Relaxed structures from a DFT study of Si on Se's site in MgZnSe2 (P-4m2)

They can include metastable forms and reference structures, such as a clean host or a free molecule. Learned potentials proposed many of the starting structures, and made any amorphous part.

A periodic cell (Mg12Se23SiZn12, charge -2), relaxed in r2SCAN+rVV10 with forces of up to 0.16 eV/Å left:
48
Lattice="-4.0806 -8.1612 -5.8158 4.0806 -8.1612 5.8158 -8.1612 4.0806 5.8158" pbc="T T T"
Mg -4.102 -8.136 -5.779
Zn -5.946 -6.108 -3.059
Zn -2.213 -6.119 -3.028
Zn -2.057 -10.163 -2.893
Se -2.039 -12.214 -1.551
Se -6.145 -8.17 -1.491
Se -1.993 -8.158 -1.492
Se -6.183 -4.063 -1.487
Se -2.005 -4.073 -1.496
Mg -4.087 -4.055 -0.065
Mg -4.035 -12.275 0.025
Mg 0 -12.262 0.029
Mg -8.154 -8.162 0.022
Mg -4.068 -8.177 -0.041
Mg 0.004 -4.089 0.008
Mg -8.212 -4.023 0.024
Si 0.014 -14.278 1.439
Se -4.081 -10.202 1.523
Se -0.024 -10.155 1.519
Se -8.164 -6.099 1.52
Se -4.05 -6.106 1.473
Se 0.016 -6.124 1.532
Se 0.009 -2.084 1.523
Se -4.03 -2.046 1.521
Se -8.126 -2.027 1.582
Zn -6.118 -10.22 2.931
Zn -2.039 -10.221 2.933
Zn 1.986 -10.237 2.919
Zn -6.088 -6.113 2.863
Zn -2.036 -6.127 2.906
Zn -6.072 -2.032 2.884
Zn -2 -2.021 2.936
Zn 2.043 -6.128 2.96
Se -6.118 -8.131 4.246
Se -6.144 -12.284 4.267
Se -2.053 -8.154 4.31
Se 2.022 -8.197 4.271
Se -6.087 -4.081 4.285
Se -2.017 -4.092 4.309
Se -6.111 -0.004 4.304
Mg -4.118 -8.202 5.827
Mg 0.018 -8.145 5.826
Mg -8.136 -4.074 5.817
Mg -4.061 -4.093 5.827
Se -4.127 -6.14 7.332
Se -0.027 -6.136 7.361
Se -4.091 -2.051 7.355
Zn -2.061 -6.135 8.69

A periodic cell (Mg12Se23SiZn12), relaxed in r2SCAN+rVV10:
48
Lattice="-4.0806 -8.1612 -5.8158 4.0806 -8.1612 5.8158 -8.1612 4.0806 5.8158" pbc="T T T"
Si -4.061 -6.695 -4.081
Zn -6.051 -6.215 -2.9
Zn -2.052 -6.229 -2.909
Zn -2.008 -10.022 -2.778
Se -2.071 -12.224 -1.596
Se -6.132 -4.123 -1.521
Se -2.054 -4.092 -1.518
Se -6.24 -8.135 -1.322
Se -1.938 -8.124 -1.296
Mg -4.095 -8.124 0.04
Mg -8.151 -4.057 0.028
Mg -4.104 -4.072 0.008
Mg -0.039 -3.92 -0.036
Mg -8.269 -8.142 0.14
Se -0.015 -10.497 1.436
Se -0.044 -6.009 1.448
Se -4.031 -10.212 1.479
Se -4.071 -2.02 1.546
Se -8.203 -6.066 1.595
Se -4.129 -6.091 1.571
Se -8.113 -2.032 1.568
Se -0.003 -1.231 1.634
Zn -6.043 -10.19 2.841
Zn 1.96 -6.082 2.831
Zn -2.01 -10.279 2.887
Zn -2.054 -6.096 2.885
Zn -6.158 -6.12 2.974
Zn -6.106 -2.034 2.954
Zn -2.082 -1.856 2.975
Se 1.871 -8.219 4.065
Se -5.993 -12.272 4.153
Se -2.032 -8.182 4.214
Se -1.981 -4.01 4.213
Se -6.128 -8.215 4.291
Se -6.089 -4.074 4.346
Se -6.143 0.053 4.324
Mg -8.202 -8.586 5.752
Mg -4.054 -8.212 5.78
Mg -0.018 -8.176 5.787
Mg -3.999 -4.066 5.783
Mg 0.011 -4.106 5.802
Mg -8.055 -4.178 5.964
Se 0.032 -6.155 7.306
Se -4.065 -6.144 7.275
Se -4.086 -2.075 7.379
Zn -6.143 -6.251 8.604
Zn -2.011 -6.163 8.623
Mg -4.119 -3.827 11.057

A periodic cell (Mg12Se23SiZn12, charge +2), relaxed in r2SCAN+rVV10 with forces of up to 0.17 eV/Å left:
48
Lattice="-4.0806 -8.1612 -5.8158 4.0806 -8.1612 5.8158 -8.1612 4.0806 5.8158" pbc="T T T"
Si -4.73 -6.063 -2.656
Zn -2.205 -6.11 -2.517
Se -2.043 -12.288 -1.551
Se -5.88 -7.978 -1.615
Se -5.894 -4.215 -1.5
Se -1.919 -8.26 -1.379
Se -1.883 -3.978 -1.345
Mg -8.031 -8.071 -0.083
Mg -3.956 -8.244 0.111
Mg -8.076 -4.095 0.081
Mg -3.922 -3.989 0.17
Se -4.049 -10.338 1.515
Se -8.083 -6.143 1.544
Se -4.055 -6.137 1.504
Se 0.069 -10.305 1.602
Se 0.047 -6.152 1.58
Se -8.391 -2.073 1.64
Se 0.095 -1.964 1.589
Se -4.174 -1.904 1.571
Zn -2.39 -14.191 1.668
Zn -6.101 -10.21 2.845
Zn -2.048 -1.916 2.791
Zn -2.017 -10.321 2.868
Zn -2.04 -6.159 2.891
Zn -10.083 -6.103 2.943
Zn -6.047 -6.124 2.927
Zn -6.272 -2.037 2.936
Se -2.134 -3.989 4.099
Se -2.167 -8.271 4.197
Se -5.959 -12.235 4.251
Se -6.044 -8.208 4.268
Se 2.065 -8.104 4.284
Se -6.109 -4.086 4.286
Se -6.047 0.015 4.298
Mg -8.061 3.73 5.523
Mg -0.105 -8.279 5.61
Mg -8.121 -7.89 5.576
Mg -0.129 -3.971 5.573
Mg -4.052 -4.064 5.764
Mg -4.085 -8.223 5.904
Mg -8.035 -4.126 5.922
Mg -7.987 0 5.947
Se -0.522 -6.116 6.886
Se -3.998 -1.992 7.239
Se -4.123 -6.095 7.317
Zn -6.011 -2.035 8.631
Zn -6.055 -6.137 8.784
Zn -2.15 -6.138 8.758

A periodic cell (Mg12Se23SiZn12, charge +4), relaxed in r2SCAN+rVV10:
48
Lattice="-4.0806 -8.1612 -5.8158 4.0806 -8.1612 5.8158 -8.1612 4.0806 5.8158" pbc="T T T"
Zn -2.078 -10.204 -2.851
Zn -6.625 -6.133 -2.552
Zn -1.677 -6.121 -2.391
Se -2.122 -12.266 -1.535
Se -6.166 -8.192 -1.515
Se -6.085 -4.086 -1.502
Se -2.089 -8.211 -1.428
Se -2.054 -4.023 -1.421
Mg -0.133 -12.099 -0.093
Mg -4.164 -8.132 0.048
Mg -8.068 -4.198 0.038
Mg -8.162 -8.184 0.064
Mg -4.091 -4.165 0.091
Mg -0.094 -8.202 0.171
Mg -0.042 -4.02 0.153
Se -8.549 -2.013 1.358
Se -4.053 -10.2 1.513
Se -4.124 -2.058 1.526
Se -0.027 -10.299 1.613
Se -8.199 -6.157 1.602
Se -4.089 -6.165 1.633
Se -0.051 -6.108 1.564
Se -0.016 -1.931 1.603
Zn -6.139 -10.231 2.648
Zn -6.138 -5.775 2.734
Zn -2.085 -10.191 2.945
Zn 1.97 -6.129 2.911
Zn -2.088 -2.067 2.897
Zn 1.994 -10.195 2.968
Zn -2.018 -6.106 2.994
Zn -5.725 -2.032 3.261
Se -2.023 -8.174 4.305
Se 1.984 -8.141 4.297
Se -2.106 -4.058 4.297
Se -6.092 -12.103 4.364
Se -6.13 -8.348 4.364
Se -6.235 -4.065 4.391
Se -6.176 0.027 4.378
Mg 3.972 -8.253 5.752
Mg -0.017 -8.177 5.835
Mg -4.003 -8 5.788
Mg -4.102 -4.079 5.828
Mg -0.074 -4.032 5.785
Si -6.453 -10.211 5.852
Se -0.05 -6.09 7.321
Se -4.155 -6.082 7.396
Se -4.164 -2.063 7.355
Zn -2.09 -6.442 8.51

A periodic cell (Mg12Se23SiZn12, charge -1, atomic moments summing to 0.4 μB), relaxed in r2SCAN+rVV10:
48
Lattice="-4.0806 -8.1612 -5.8158 4.0806 -8.1612 5.8158 -8.1612 4.0806 5.8158" pbc="T T T"
Zn -2.054 -10.142 -2.909
Zn -6.046 -6.109 -2.932
Zn -2.113 -6.111 -2.925
Se -2.082 -12.229 -1.593
Se -6.153 -8.174 -1.478
Se -1.978 -8.167 -1.47
Se -6.182 -4.058 -1.468
Se -1.996 -4.058 -1.47
Mg -8.17 -8.162 0.033
Mg -4.066 -8.165 -0.035
Mg -4.085 -4.061 -0.035
Mg -8.205 -4.029 0.05
Mg 0.015 -4.009 0.049
Se -0.01 -10.341 1.482
Se -4.059 -10.208 1.497
Se -8.16 -6.104 1.534
Se -4.065 -6.113 1.492
Se -0.01 -6.127 1.485
Se -4.051 -2.043 1.533
Se 0.01 -1.904 1.491
Si 0.002 -14.276 1.649
Se -8.127 -2.019 1.59
Zn 2.006 -10.254 2.895
Zn -6.091 -10.213 2.886
Zn -2.029 -10.236 2.91
Zn -6.094 -6.106 2.883
Zn -2.035 -6.127 2.896
Zn 2.008 -6.13 2.891
Zn -6.084 -2.035 2.921
Zn -2.006 -2.009 2.913
Se -6.084 -8.157 4.243
Se 1.981 -8.185 4.233
Se -6.11 -12.253 4.258
Se -2.036 -8.17 4.279
Se -6.095 -4.089 4.305
Se -2.012 -4.08 4.277
Se -6.121 0.005 4.32
Mg -8.192 -12.071 5.703
Mg -8.174 -8.331 5.692
Mg -4.078 -8.196 5.824
Mg -0.001 -8.153 5.832
Mg -4.048 -4.087 5.811
Mg 0.021 -4.118 5.83
Mg -8.124 -4.157 5.857
Se -4.105 -6.133 7.326
Se -0.027 -6.134 7.367
Se -4.085 -2.056 7.352
Zn -2.063 -6.142 8.707

A periodic cell (Mg12Se23SiZn12, charge +1, atomic moments summing to 0.4 μB), relaxed in r2SCAN+rVV10:
48
Lattice="-4.0806 -8.1612 -5.8158 4.0806 -8.1612 5.8158 -8.1612 4.0806 5.8158" pbc="T T T"
Se -4.056 -9.366 -4.091
Si -4.036 -6.852 -3.943
Zn -6.178 -6.189 -3.013
Zn -1.93 -10.042 -2.743
Se -2.075 -12.228 -1.572
Se -6.119 -4.14 -1.591
Se -2.076 -4.126 -1.572
Se -6.203 -8.088 -1.39
Se -1.913 -8.126 -1.284
Mg -0.063 -12.425 -0.035
Mg -4.085 -8.116 0.038
Mg -8.108 -4.076 0.012
Mg -4.112 -4.092 -0.015
Mg -8.225 -8.118 0.114
Se -0.034 -10.404 1.505
Se -4.07 -10.191 1.487
Se -0.031 -6.049 1.518
Se -8.071 -2.045 1.548
Se -4.061 -2.026 1.501
Se -8.173 -6.069 1.597
Se -4.136 -6.091 1.564
Zn -6.077 -10.167 2.851
Zn -2.07 -10.234 2.905
Zn -2.087 -6.086 2.896
Zn -10.118 -2.187 2.883
Zn -6.062 -2.042 2.94
Zn -6.14 -6.121 2.988
Zn -2.123 -1.868 2.968
Se 1.866 -8.196 4.093
Se -6 -12.233 4.191
Se -2.076 -8.159 4.227
Se -1.999 -3.994 4.198
Se -6.149 -8.214 4.334
Se -6.083 -4.068 4.339
Se -6.097 0.053 4.293
Mg -8.186 -0.113 5.648
Mg -4.069 -8.19 5.812
Mg -0.061 -8.171 5.773
Mg -4.002 -4.058 5.78
Mg -0.023 -4.056 5.785
Mg -8.025 -4.149 5.974
Se -4.075 -6.117 7.296
Se -0.041 -6.124 7.261
Se -4.073 -2.051 7.351
Zn -6.134 -6.23 8.62
Zn -2.04 -6.123 8.651
Zn -6.141 -1.993 8.65
Mg -4.136 -4.099 11.077

A periodic cell (Mg12Se23SiZn12, charge +3, atomic moments summing to 0.5 μB), relaxed in r2SCAN+rVV10 with forces of up to 0.16 eV/Å left:
48
Lattice="-4.0806 -8.1612 -5.8158 4.0806 -8.1612 5.8158 -8.1612 4.0806 5.8158" pbc="T T T"
Zn -2.064 -10.206 -2.861
Zn -6.688 -6.142 -2.569
Se -2.091 -12.255 -1.506
Se -6.183 -8.189 -1.506
Se -2.1 -8.181 -1.456
Se -6.116 -4.089 -1.521
Se -2.073 -4.015 -1.433
Mg -0.103 -12.173 -0.008
Mg -4.166 -8.131 0.047
Mg -8.107 -4.15 0.039
Mg -0.077 -8.189 0.123
Mg -4.122 -4.155 0.079
Mg -0.029 -4.009 0.119
Se -4.1 -10.202 1.518
Se -4.149 -2.07 1.534
Se -8.243 -1.996 1.521
Se -0.039 -10.266 1.599
Se -4.116 -6.158 1.621
Se -8.203 -6.146 1.581
Se -0.041 -6.098 1.553
Se -0.03 -1.936 1.612
Zn -6.138 -10.285 2.782
Zn -2.109 -10.197 2.911
Zn 1.995 -10.174 2.946
Zn 1.98 -6.115 2.92
Zn -6.165 -5.929 2.851
Zn -2.12 -2.064 2.906
Zn -2.038 -6.097 2.958
Zn -5.974 -2.023 3.102
Zn -9.813 -2.012 3.371
Se -6.089 -12.318 4.275
Se -6.108 -8.242 4.35
Se -2.013 -8.175 4.27
Se 2.006 -8.133 4.314
Se -2.102 -4.063 4.3
Se -6.182 0.026 4.349
Se -6.221 -4.068 4.369
Mg -0.02 -8.21 5.827
Mg -3.956 -8.028 5.809
Mg -4.117 -4.059 5.83
Mg -0.066 -4.05 5.795
Si -6.293 -10.151 5.894
Mg -4.124 -0.036 5.873
Se -0.089 -6.125 7.29
Se -4.169 -6.091 7.364
Se -4.135 -2.056 7.387
Zn -2.125 -6.252 8.637
Mg -4.119 -4.18 11.548

A periodic cell (Mg12Se23SiZn12, charge +4), relaxed in r2SCAN+rVV10 with forces of up to 0.12 eV/Å left:
48
Lattice="-4.0806 -8.1612 -5.8158 4.0806 -8.1612 5.8158 -8.1612 4.0806 5.8158" pbc="T T T"
Zn -2.077 -10.208 -2.872
Zn -6.651 -6.133 -2.548
Zn -1.704 -6.109 -2.407
Se -2.147 -12.261 -1.543
Se -6.16 -8.199 -1.529
Se -2.098 -8.209 -1.454
Se -6.095 -4.07 -1.52
Se -2.085 -4.01 -1.441
Mg -0.18 -12.165 -0.044
Mg -8.167 -8.161 0.039
Mg -4.158 -8.135 0.036
Mg -8.091 -4.174 0.009
Mg -0.094 -8.202 0.121
Mg -4.11 -4.148 0.087
Mg -0.065 -4.032 0.11
Se -8.618 -1.983 1.3
Se -4.086 -10.195 1.504
Se -0.067 -6.114 1.527
Se -4.108 -2.043 1.512
Se -0.05 -10.281 1.587
Se -4.102 -6.163 1.608
Se -8.207 -6.139 1.575
Se -0.007 -1.953 1.565
Zn -6.184 -10.203 2.62
Zn -6.152 -5.82 2.742
Zn -2.107 -10.169 2.927
Zn -2.04 -6.111 2.95
Zn 1.938 -6.114 2.891
Zn -2.061 -2.068 2.878
Zn 1.963 -10.171 2.954
Zn -5.688 -2.059 3.272
Se -6.196 -8.319 4.331
Se -2.06 -8.16 4.293
Se 1.961 -8.127 4.287
Se -2.119 -4.064 4.268
Se -6.127 -12.086 4.352
Se -6.223 -4.085 4.386
Se -6.19 0.001 4.364
Mg -4.071 -7.961 5.744
Si -6.496 -10.202 5.792
Mg -0.05 -8.158 5.814
Mg 3.949 -8.234 5.76
Mg -4.097 -4.08 5.827
Mg -0.103 -4.02 5.764
Se -0.066 -6.07 7.301
Se -4.201 -2.049 7.318
Se -4.163 -6.076 7.396
Zn -2.094 -6.461 8.498

A periodic cell (Mg12Se23SiZn12, charge +2), relaxed in r2SCAN+rVV10 with forces of up to 0.14 eV/Å left:
48
Lattice="-4.0806 -8.1612 -5.8158 4.0806 -8.1612 5.8158 -8.1612 4.0806 5.8158" pbc="T T T"
Zn -2.048 -10.28 -2.914
Zn -6.696 -6.214 -2.671
Zn -2.703 -4.935 -2.694
Se -2.036 -8.103 -1.719
Se -6.003 -4.173 -1.655
Se -2.045 -12.245 -1.478
Se -6.174 -8.223 -1.544
Se -2.131 -3.445 -1.074
Mg -4.087 -8.137 -0.104
Mg -8.092 -4.215 -0.132
Mg -0.019 -8.124 -0.013
Mg -11.91 -4.172 0.087
Mg -4.239 -4.055 0.22
Mg 0.009 -4.097 0.158
Se -4.075 -10.179 1.436
Se -8.187 -6.192 1.484
Se -4.069 -6.194 1.522
Se -8.201 -2.221 1.474
Se 0.029 -10.168 1.602
Se -0.002 -6.176 1.595
Se -0.047 -2.056 1.648
Se -4.262 -2.005 1.657
Si -10.482 -2.807 2.005
Zn -6.133 -10.294 2.792
Zn -6.139 -6.231 2.843
Zn -2.108 -10.206 2.864
Zn -2.159 -2.133 2.907
Zn 2.093 -9.845 2.997
Zn -2.056 -6.204 2.953
Zn -6.228 -2.117 3.085
Se -6.019 -12.343 4.136
Se -6.085 -8.288 4.237
Se -2.025 -8.252 4.322
Se -6.172 -4.224 4.289
Se -2.089 -4.148 4.286
Se -6.235 -0.037 4.328
Se 2.236 -7.933 4.492
Mg -8.096 -7.798 5.589
Mg -4.092 -8.255 5.809
Mg 0.061 -8.268 5.79
Mg -4.12 -4.181 5.804
Mg -0.052 -4.08 5.794
Mg -4.149 -0.091 5.81
Se -0.13 -6.179 7.237
Se -4.192 -6.221 7.341
Se -4.11 -2.124 7.301
Zn -2.149 -6.238 8.659
Zn -6.079 -2.006 8.735

A periodic cell (Mg12Se23SiZn12, charge +1, atomic moments summing to 0.4 μB), relaxed in r2SCAN+rVV10 with forces of up to 0.11 eV/Å left:
48
Lattice="-4.0806 -8.1612 -5.8158 4.0806 -8.1612 5.8158 -8.1612 4.0806 5.8158" pbc="T T T"
Zn -6.237 -5.961 -3.017
Zn -2.027 -5.934 -2.855
Se -2.218 -12.235 -1.711
Se -6.101 -8.037 -1.617
Se -2.033 -8.095 -1.53
Se -6.23 -4.063 -1.386
Se -1.961 -3.987 -1.28
Mg -4.099 -8.122 -0.053
Mg -0.034 -8.334 -0.002
Mg -8.102 -8.114 -0.039
Mg -8.258 -4.04 0.13
Mg -4.12 -4.024 0.058
Mg 0.087 -4.071 0.171
Se -4.049 -10.201 1.442
Se -0.036 -6.269 1.491
Se -4.079 -6.111 1.496
Se -0.028 -1.891 1.537
Se -8.162 -6.128 1.553
Se -8.148 -1.996 1.619
Se -4.134 -2.004 1.588
Se 0.012 -10.884 1.676
Si -0.01 -13.464 1.913
Zn -6.078 -10.212 2.817
Zn -6.09 -6.089 2.873
Zn -2.065 -6.13 2.894
Zn -10.217 -6.011 2.874
Zn -2.081 -1.972 2.921
Zn -2.142 -10.283 2.973
Zn -6.14 -2.03 3.011
Se -5.993 -8.175 4.196
Se -2.042 -8.191 4.249
Se 1.947 -8.138 4.249
Se -2.064 -4.064 4.236
Se -6.136 -12.179 4.305
Se -6.142 -4.126 4.348
Se -6.127 0.023 4.368
Mg -8.214 -8.227 5.282
Mg -0.061 -8.162 5.848
Mg -4.065 -4.087 5.809
Mg -0.054 -4.1 5.785
Mg -4.045 -8.181 5.852
Se -0.135 -6.099 7.335
Se -4.056 -2.02 7.291
Se -4.106 -6.114 7.353
Zn -6.129 -2.073 8.604
Zn -6.043 -6.193 8.824
Zn -2.112 -6.121 8.788
Mg -4.153 -4.09 11.494

A periodic cell (Mg12Se23SiZn12, charge +1, atomic moments summing to 0.4 μB), relaxed in r2SCAN+rVV10:
48
Lattice="-4.0806 -8.1612 -5.8158 4.0806 -8.1612 5.8158 -8.1612 4.0806 5.8158" pbc="T T T"
Si -4.02 -6.584 -3.91
Zn -6.212 -6.173 -2.996
Se -2.096 -12.251 -1.594
Se -6.088 -4.139 -1.574
Se -6.136 -8.135 -1.47
Se -1.987 -4.101 -1.497
Se -1.92 -8.186 -1.366
Mg -4.054 -8.138 0.018
Mg -8.09 -4.082 0.021
Mg -4.067 -4.091 -0.011
Mg -8.168 -8.131 0.051
Mg 0.021 -3.89 0.062
Se 0.002 -10.347 1.538
Se -4.052 -10.201 1.495
Se -4.085 -6.11 1.54
Se -0.007 -6.017 1.495
Se -4.071 -2.041 1.524
Se -8.134 -6.099 1.57
Se -8.067 -2.051 1.553
Se 0.031 -1.586 1.61
Zn -6.077 -10.191 2.85
Zn -2.055 -10.234 2.917
Zn -6.092 -6.107 2.947
Zn -2.036 -6.108 2.891
Zn -10.071 -2.133 2.948
Zn -2.085 -1.968 2.935
Zn -10.119 -6.033 2.977
Zn -6.076 -2.035 2.97
Se -6.002 -12.232 4.226
Se -2.036 -8.169 4.24
Se 1.933 -8.186 4.151
Se -2.01 -4.043 4.234
Se -6.075 -8.202 4.296
Se -6.082 -4.081 4.336
Se -6.115 0.038 4.337
Mg -8.19 -8.099 5.624
Mg -4.029 -8.186 5.831
Mg -0.025 -8.191 5.792
Mg -4.017 -4.078 5.803
Mg -0.021 -4.073 5.803
Mg -8.049 -4.098 5.941
Se -4.061 -6.126 7.325
Se -0.054 -6.139 7.28
Se -4.056 -2.043 7.337
Zn -6.128 -2.034 8.637
Zn -6.095 -6.222 8.682
Zn -2.036 -6.15 8.704
Mg -4.098 -4.08 11.223

A periodic cell (Mg12Se23SiZn12), relaxed in r2SCAN+rVV10 with forces of up to 0.11 eV/Å left:
48
Lattice="-4.0806 -8.1612 -5.8158 4.0806 -8.1612 5.8158 -8.1612 4.0806 5.8158" pbc="T T T"
Si -4.104 -6.043 -3.994
Zn -2.073 -10.117 -2.918
Zn -6.174 -6.076 -2.885
Zn -2.066 -6.095 -2.828
Se -2.147 -12.256 -1.667
Se -6.176 -8.152 -1.483
Se -1.991 -8.176 -1.441
Se -6.226 -4.065 -1.425
Se -2.008 -4.043 -1.402
Mg -4.097 -8.16 -0.021
Mg -4.122 -4.063 0.008
Mg 0.022 -8.39 0.08
Mg -8.257 -4.036 0.082
Mg 0.014 -3.941 0.107
Se -0.048 -6.171 1.421
Se -0.019 -10.632 1.505
Se -4.052 -10.232 1.459
Se -8.188 -6.112 1.543
Se -4.094 -6.122 1.501
Se -0.029 -1.716 1.501
Se -8.162 -2.017 1.604
Se -4.112 -2.04 1.559
Zn -6.083 -10.229 2.825
Zn 1.966 -6.159 2.802
Zn -2.061 -10.285 2.911
Zn 2.03 -10.303 2.893
Zn -6.121 -6.108 2.883
Zn -2.044 -6.143 2.868
Zn -2.059 -1.983 2.908
Zn -6.137 -2.045 2.972
Se -6.119 -12.238 4.239
Se -6.056 -8.19 4.206
Se -2.034 -8.2 4.237
Se 1.926 -8.195 4.186
Se -2.024 -4.079 4.226
Se -6.137 -4.116 4.327
Se -6.16 0.017 4.34
Mg -8.196 -8.464 5.493
Mg -8.23 -11.975 5.583
Mg -4.064 -8.213 5.808
Mg -0.035 -8.178 5.83
Mg -4.052 -4.098 5.778
Mg -0.014 -4.133 5.797
Mg -4.118 0.005 5.846
Se -4.114 -6.144 7.304
Se -4.092 -2.07 7.32
Se -0.063 -6.141 7.353
Zn -2.1 -6.151 8.713

A periodic cell (Mg12Se23SiZn12), relaxed in r2SCAN+rVV10:
48
Lattice="-4.0806 -8.1612 -5.8158 4.0806 -8.1612 5.8158 -8.1612 4.0806 5.8158" pbc="T T T"
Zn -2.078 -10.109 -2.935
Zn -6.141 -6.024 -2.873
Zn -2.074 -6.056 -2.834
Se -2.15 -12.252 -1.697
Se -1.985 -8.167 -1.466
Se -6.146 -8.118 -1.498
Se -6.223 -4.038 -1.389
Se -1.987 -4.031 -1.37
Mg -8.163 -8.147 0.026
Mg -4.077 -8.144 -0.029
Mg -4.108 -4.041 0.028
Mg 0.022 -8.407 0.068
Mg -8.252 -4.024 0.102
Mg 0.041 -3.969 0.118
Se -4.023 -10.225 1.445
Se -0.029 -6.202 1.427
Se -0.003 -10.685 1.533
Se -4.068 -6.113 1.503
Se -0.021 -1.749 1.484
Se -8.175 -6.11 1.55
Se -8.161 -2 1.623
Se -4.105 -2.018 1.579
Si -0.02 -14.049 1.793
Zn -6.043 -10.223 2.818
Zn -2.062 -10.287 2.928
Zn -6.097 -6.103 2.871
Zn -2.022 -6.133 2.871
Zn -2.04 -1.964 2.913
Zn -6.134 -2.04 2.988
Se -6.111 -12.221 4.248
Se -6.023 -8.184 4.19
Se -2.01 -8.192 4.236
Se 1.961 -8.187 4.201
Se -2.018 -4.068 4.223
Se -6.122 -4.126 4.33
Se -6.135 0.024 4.346
Mg -8.186 -8.429 5.423
Mg -8.203 -11.96 5.628
Mg -4.041 -8.208 5.81
Mg -0.014 -8.163 5.835
Mg -4.038 -4.095 5.785
Mg -0.003 -4.131 5.787
Se -4.096 -6.141 7.312
Se -4.063 -2.062 7.326
Se -0.045 -6.123 7.363
Zn -6.178 -2.091 8.614
Zn -6.098 -6.226 8.735
Zn -2.083 -6.145 8.721

A periodic cell (Mg12Se23SiZn12, atomic moments summing to 0.8 μB), relaxed in r2SCAN+rVV10:
48
Lattice="-4.0806 -8.1612 -5.8158 4.0806 -8.1612 5.8158 -8.1612 4.0806 5.8158" pbc="T T T"
Zn -6.226 -6.13 -3.061
Zn -2.031 -10.19 -2.894
Se -6.152 -8.152 -1.563
Se -6.169 -4.112 -1.562
Se -2.081 -12.253 -1.533
Se -2.019 -8.159 -1.522
Se -2.031 -4.104 -1.517
Mg -4.097 -8.163 -0.05
Mg -0.035 -12.219 -0.041
Mg 0.002 -8.184 0.011
Mg -8.174 -4.091 0.003
Mg -4.111 -4.106 -0.049
Mg -0.008 -4.082 0.017
Se -4.121 -10.198 1.495
Se -0.035 -10.232 1.545
Se -8.165 -6.132 1.527
Se -4.105 -6.135 1.495
Se -0.018 -6.134 1.524
Se -8.075 -2.053 1.515
Se -4.072 -2.07 1.494
Se 0.002 -2.029 1.546
Si -0.007 -14.287 1.714
Zn -10.151 -2.05 2.807
Zn -6.144 -10.212 2.896
Zn -2.1 -10.221 2.903
Zn 2.002 -10.23 2.933
Zn -6.124 -6.131 2.904
Zn -2.072 -6.132 2.886
Zn 2.023 -6.131 2.899
Zn -6.072 -2.054 2.922
Zn -2.06 -2.043 2.903
Se -6.146 -12.24 4.3
Se -6.137 -8.177 4.292
Se -2.084 -8.17 4.269
Se 1.991 -8.166 4.29
Se -6.123 -4.1 4.299
Se -2.069 -4.09 4.27
Se -6.133 -0.014 4.307
Mg -4.1 -8.173 5.826
Mg -0.056 -8.178 5.808
Mg 4.038 -8.201 5.782
Mg -4.089 -4.094 5.819
Mg -0.042 -4.087 5.805
Mg -4.083 -0.003 5.813
Se -4.143 -6.128 7.346
Se -0.148 -6.13 7.31
Se -4.102 -2.048 7.336
Zn -2.128 -6.135 8.75

A periodic cell (Mg12Se23SiZn12, charge +3, atomic moments summing to 0.5 μB), relaxed in r2SCAN+rVV10:
48
Lattice="-4.0806 -8.1612 -5.8158 4.0806 -8.1612 5.8158 -8.1612 4.0806 5.8158" pbc="T T T"
Zn -6.723 -6.284 -2.679
Se -2.079 -8.086 -1.698
Se -5.896 -4.233 -1.696
Se -2.084 -12.229 -1.572
Se -6.171 -8.264 -1.547
Se -2.048 -3.767 -1.266
Mg -4.122 -8.134 -0.07
Mg -0.008 -8.176 -0.004
Mg -11.964 -4.183 0.012
Mg -8.036 -4.154 -0.03
Mg 0.036 -4.176 0.15
Mg -4.079 -4.067 0.231
Se -4.038 -10.2 1.422
Se -8.145 -6.163 1.503
Se -4.049 -6.198 1.537
Se 0.093 -10.371 1.643
Se 0.002 -6.252 1.609
Se -8.296 -2.12 1.584
Se -4.271 -2.022 1.64
Se -0.071 -2.049 1.569
Si -10.504 -2.574 2.255
Zn -6.075 -10.276 2.799
Zn -10.229 -6.166 2.819
Zn 0.518 -12.748 2.9
Zn -2.103 -10.21 2.855
Zn -6.093 -6.21 2.862
Zn -2.163 -2.159 2.888
Zn -2.053 -6.24 2.971
Zn -6.209 -2.096 3.13
Se -5.942 -12.286 4.216
Se -6.03 -8.272 4.227
Se -2.027 -8.294 4.333
Se -6.167 -4.214 4.31
Se -2.081 -4.165 4.263
Se -6.186 -0.012 4.351
Se 2.202 -7.976 4.478
Mg -8.117 -7.802 5.425
Mg 0.045 -8.264 5.812
Mg -4.082 -8.187 5.844
Mg -4.094 -4.138 5.804
Mg -0.044 -4.083 5.762
Mg -4.118 -0.077 5.841
Se -0.134 -6.16 7.237
Se -4.061 -2.11 7.329
Se -4.123 -6.154 7.36
Zn -2.112 -6.192 8.711
Zn -6.06 -2.044 8.707
Zn -5.945 -5.878 8.911
